First-principles data

Within RPBE, the (010) surface of Fe5AlSi4 (Cmmm) is found to have a RPBE-calculated ΔE_ads(H) − ΔE_ads(CH3) of -1.17 eV.